DFT results

crystal; space group; system; method; result; measured
As1 Sc3 Te3; I4₁32; temperature: 300; Boltzmann equation in r²SCAN; "mean width of the phonons, as a share of their frequency, at 300 K by the Boltzmann equation in r2SCAN 1.27 %; share of the lattice thermal conductivity that is tunnelling between modes at 300 K by the Boltzmann equation in r2SCAN 6.32 %"; -
Mg3BN3; P63cm; no spin; r2SCAN meta-GGA; "density 2.41 g/cm³; cohesive energy 4.71 eV/atom"; Mg3BN3 (tetragonal, high-pressure phase): density = 2.75 g/cm³
scandium carbodiimide (Sc₂(CN₂)₃); R-3c; -; HSE06 hybrid DFT; energy of formation -0.78 eV per atom; -
O5 Ta1 W1; P-1; -; r²SCAN+U; "largest atomic moment 0.40 μB; magnetisation 0.00 T; lead of parallel spins over the best other order -26 meV per magnetic atom"; -